Computed values

The (100) surface of Cr3Rh4 (space group I4/mmm) (6.6 Å film) was studied in r2SCAN+rVV10 (remark: doubtful), where its net moment equals 0.58 μB/atom. Within r2SCAN meta-GGA, PrFeSi (space group P4/nmm, tetragonal) (remark: doubtful: the cell isn't fully relaxed) is found to have a volume of 19.8 Å³/atom. Within PET-MAD-S 1.6 (machine-learned potential), Bi substituting for Sb in Ca5Sb3 (space group P63/mcm) (1 in 12) is found to have a substitution energy of 0.45 eV. Within r2SCAN meta-GGA, HfZrSe3 (space group R-3, rhombohedral) is found to have an energy of formation of -1.51 eV/atom. Within HSE06 hybrid DFT, CaMnIrGe2 (space group I-4m2, tetragonal) (remark: doubtful) is found to have an energy of formation of -0.56 eV/atom. SrCa8Bi6 (0001) (space group R-3, rhombohedral) (t_film = 14.5 Å) was studied in HISS+SOC, where its ionization energy equals 3.46 eV. A neutral Ca antisite on the Ag site (site 1 of 3) in CaAg6Al6 (space group C2/m, monoclinic) (26-atom host supercell, chemical potentials taken from the elemental phases) was studied in optPBE-vdW (remark: doubtful: it includes the strain energy of another functional's geometry), where its defect formation energy equals -0.94 eV. Sb replacing Sn in RbSn2Cl5 (space group Fmmm, orthorhombic) (1 out of 8) was studied in DFT (PBEsol), where its substitution energy equals 1.89 eV. Within r2SCAN meta-GGA, Cd replacing Au in YbAu4 (space group C2/m, monoclinic) (1 out of 24) (remark: doubtful: two programs disagree under PBEsol) is found to have a density of states within about 0.4 eV of the Fermi level of 3.027 states/eV per atom. Cl substituting for Te in Pd7SnP2Te2 (space group I4/mmm) (1 in 4) was studied in DFT-LDA (remark: doubtful: it includes the strain energy of another functional's geometry), where its substitution energy equals -0.10 eV. Within r2SCAN meta-GGA, La4PTe3 (space group C2/m, monoclinic) is found to have a calculated band gap of 0.00 eV. S substituting for F in BaRhF6 (space group R-3m) (1 in 18) was studied in r2SCAN meta-GGA, where its lattice constant a equals 7.739 Å, its lattice constant c equals 7.255 Å, its mean distance from the doped site to its nearest neighbour equals 2.088 Å and its change in volume per atom equals 5.392 %. Within TASK, a neutral Ba vacancy (10-fold site) in Ba3InS4Cl (space group I4/mcm) (36-atom cell) is found to have a net spin moment of the cell of 2 μB and a largest spin moment on one atom of 0.104 μB. Within PET-OMat-S (machine-learned potential), Cr3NAs (space group I4/mcm, tetragonal) is found to have an energy of formation of -0.30 eV/atom. Within DFT (PBEsol), Cu4Al (space group P21/m, monoclinic) is found to have a calculated band gap of 0.00 eV. MgBeZnTe3 (space group P3m1, trigonal) was studied in MS0, where its hole mass (harmonic mean over directions) equals 0.298 m_e. Within DFT (PBEsol), a neutral Al antisite on the Co site in CoAl11 (space group P-3m1, trigonal) (48-atom simulation cell, Co-rich chemical potentials) is found to have a defect formation energy of 0.89 eV. Within r2SCAN meta-GGA, a slab model of the (001) surface of NiGaO3 (~9 Å slab cut parallel to the {0001} planes of the hexagonal parent structure) is found to have an electron affinity of 5.10 eV. A neutral vacant F site (site 1 of 6) in Ag3SbF12 (space group P-1, triclinic) (32-atom host supercell, chemical potentials taken from the elemental phases) was studied in r2SCAN meta-GGA, where its defect formation energy equals 1.58 eV. Cu2SiTe3 (space group Cc) was studied in WC (remark: doubtful: it includes the strain energy of another functional's geometry), where its energy of formation equals -0.05 eV/atom. VSn2 (space group P6222) was studied in r2SCAN meta-GGA, where its elastic constant C13 equals 54.00 GPa, its elastic constant C33 equals 223.1 GPa, its elastic constant C44 equals 58.04 GPa, its largest spin moment on one atom equals 1.249 μB, its Poisson's ratio (Hill average) equals 0.255 and its longitudinal speed of sound in a polycrystal equals 4.704 km/s. A neutral Rh antisite on the Ti site in TiRh5As (space group P4/mmm, tetragonal) (28-atom host supercell, chemical potentials taken from the elemental phases) was studied in r2SCAN meta-GGA, where its defect formation energy equals 3.29 eV. Within DFT (PBEsol), a neutral Hg antisite on the Cd site in CdHg3S2Te2 (space group R3m, rhombohedral) (32-atom host supercell, chemical potentials taken from the elemental phases) is found to have a defect formation energy of 0.47 eV. Within PET-OMat-S (machine-learned potential), a neutral C interstitial in Ti3Ta2Ge3 (space group P63/mcm) (32-atom cell, from the pure elements) is found to have a defect formation energy of -1.85 eV. The (11-20) face of SrGeF6 (strontium hexafluorogermanate) (space group R-3m, rhombohedral) (t_film = 7.1 Å) was studied in HSEsol (remark: doubtful: it includes the strain energy of another functional's geometry), where its surface energy equals 0.20 J/m2. Sc substituting for Cd in rock-salt CdS (space group Fm-3m) (1 in 16) was studied in DFT-LDA (remark: doubtful), where its net spin moment of the cell equals 0.000 μB and its largest spin moment on one atom equals 0.000 μB. Ru2PtAg (space group Cm) was studied in MS1, where its density of states within about 0.4 eV of the Fermi level equals 0.837 states/eV per atom. The (100) surface of NaFeF3 (space group Pnma) (5.7 Å film) was studied in PBEsol+DMFT, where its largest lasting moment of a d shell in the paramagnet equals 3.912 μB and its largest instantaneous moment of a d shell equals 3.923 μB. Within HSE06 hybrid DFT, Ga replacing Sn in Pd8AuSn2 (space group P-1, triclinic) (1 out of 6) (remark: doubtful: it includes the strain energy of another functional's geometry) is found to have a substitution energy of -0.11 eV. Within DD-RSH-CAM, Ga substituting for B in SrB2C2 (space group I4/mcm) (1 in 16) is found to have a calculated widest gap near the Fermi level of 0.790 eV and a calculated gap between filled and empty levels of 0.790 eV. Within HISS, CaMgF4 (010) (space group C2/c, monoclinic) (t_film = 10.8 Å) is found to have a calculated smallest direct gap of 9.963 eV. Within r2SCAN meta-GGA, Na replacing Ba (site 2 of 3) in 6H-Ba4Ta2O9 (space group P63/m, hexagonal) (1 out of 8) is found to have a substitution energy of 3.88 eV.